First-principles data

Task: estimate the r²SCAN on r²SCAN+rVV10 geometries result for an O atom (in C3H9O3Si; bonded to H and O; accepting an H bond from O, donating an H bond to O) of the adsorbed product of the step O-SiMe3* + O3 → O-SiMe2(CH2-OOOH)* (earlier: SiMe3(NMe2) binds at O-H and loses NMe2 as HNMe2) on low-cristobalite SiO₂ (101) facet terminated by single silanols at 4.9/nm² (coverage 0.61 per nm²) (remark: the product may have lower forms).
Answer: net Bader charge of the oxygen atom in the ground state -0.63 e

Q: What does r2SCAN give for a H–N defect pair (Hᵢ–N(O)) in monoclinic HfO₂ (P2₁/c) (charge +2, on the O site with 3 Hf at 2.04 to 2.14 Å)?
A: The Bader effective charge of an individual O atom at a distance of 1.7 Å from the defect center is -0.91 e, the Bader effective charge of an individual O atom at a distance of 2.3 Å from the defect center is -1.30 e, the q_Bader(Hf) averaged over 2 atoms 2.4 Å from the defect center is 2.60 e, the Bader effective charge of an individual O atom at a distance of 2.6 Å from the defect center is -1.36 e, the q_Bader(O) averaged over 2 atoms 2.7 Å from the defect center is -1.35 e and the Bader effective charge of an individual Hf atom at a distance of 2.7 Å from the defect center is 2.65 e.

Q: What does r²SCAN on r²SCAN+rVV10 geometries give for a surface O atom (bonded to 3 Al, and to O of the adsorbate; 0.2 Å below the adsorbate-free surface's top heavy atom) beside adsorbed atomic O on Al₂O₃(0001) (α phase, clean surface) (coverage 0.73 per nm²) (remark: less sure, as electrons probably drifted into a level that the hole pulls down)?
A: The final-state partial charge on O from Bader analysis, including the charge of the core hole is -0.63 e.